First-principles data

Task: estimate the PBE0@PBE result for Sn2Ba3 (P43212, no. 96) (uniaxial strain ε = +0.5% along [001]).
Answer: theoretical lowest direct bandgap 1.619 eV

Q: What does DFT (PBEsol) give for CsCl-type rubidium iodide ((001) in-plane biaxial strain of -1%)?
A: The mass density is 4.348 g cm⁻³, the ⟨dNN⟩ is 3.749 Å, the shortest Rb–neighbor distance in the first coordination shell is 3.749 Å, the largest Rb–ligand distance in the first coordination shell is 3.749 Å and the strain perpendicular to the (001) plane is 0.394 %.
As measured, unstrained RbI (NaCl type, Fm-3m) has a density of 3.557 g/cm³ (powder, 300 K, X-ray diffraction).

Q: What does MACE-MPA-0 (machine-learned potential) give for ScGaAl2N4 (Cm) (remark: without LO-TO splitting)?
A: The highest Γ-point phonon frequency is 683 cm^-1.

Q: What does DFT (PBEsol) give for Cd3S2Se (P3m1, no. 156) (at p = 3 GPa)?
A: The compression modulus is 72 GPa.

Q: What does r2SCAN meta-GGA give for La2TiAlSe6 (P4/mmm) (remark: doubtful: it includes the strain energy of another functional's geometry)?
A: The E_form is -1.43 eV atom⁻¹.

Q: What does PET-OMat-S (machine-learned potential) give for TiZr2HfO8 (P-4m2, no. 115)?
A: The cell volume per atom is 11.1 Å³ per atom.

Task: estimate the PBE0@PBE result for ZnHg2Te3 (C2, no. 5) ((001) in-plane biaxial strain of +2%).
Answer: theoretical lowest direct bandgap 1.953 eV

Q: What does DFT (PBE) give for ZrGeO4 (P-4m2) (remark: doubtful)?
A: The mh* (harmonic average over directions) is 1.526 m_0.

Task: estimate the DFT (PBE) result for TaNbGaO6 (P42nm, no. 102) (at p = 7.5 GPa).
Answer: a-axis lattice constant 4.672 Å, lattice constant c 9.142 Å, mass density 7.316 g cm⁻³, ⟨dNN⟩ 1.973 Å and mean Nb-site bond distance (CN = 6) 2.021 Å

Q: What does DFT (PBE) give for Sn2NS (P4/mmm)?
A: The cell volume per atom is 19.7 Å³ per atom.

Task: estimate the RPBE+D3 result for bismuth antimonate (Cmmm, no. 65) (uniaxial ε_[010] = +2.4%, ε⊥ = 0).
Answer: theoretical lowest direct bandgap 1.723 eV

Task: estimate the DFT (PBE) result for ordered ZnSe0.25Te0.75 (R3m, no. 160) (uniaxial ε_[0001] = +1.5%, ε⊥ = 0).
Answer: ⟨dNN⟩ 2.614 Å, shortest Zn–neighbor distance in the first coordination shell 2.508 Å and largest Zn–ligand distance in the first coordination shell 2.702 Å

Task: estimate the DFT (PBEsol) result for GeY2S4 (I-4m2, no. 119).
Answer: theoretical lowest direct bandgap 1.336 eV

Q: What does DFT-LDA give for α′-InAg3?
A: The lowest Γ-point phonon frequency excluding acoustic modes (imaginary reported as negative) is 101.5 cm^-1.

Q: What does SCAN give for B2 PdMn (Pm-3m) (remark: doubtful: it includes the strain energy of another functional's geometry)?
A: The E_form is -0.43 eV atom⁻¹.

Task: estimate the GW (G0W0@PBE) result for ordered W0.5Mo0.5Te2 (P-6m2, no. 187) (at p = 4 GPa).
Answer: theoretical bandgap 0.77 eV